With PW91, we obtain for a two-dimensional crystal of HfZrVSe6 (biaxial in-plane strain ε = +2%) a work function Φ of 5.48 eV.

Calculations on Li2TaNbO6 in R3 (+3.38% shear strain between [11-20] and [0001]) with DFT (r2SCAN) yield a calculated Eg^dir of 3.954 eV.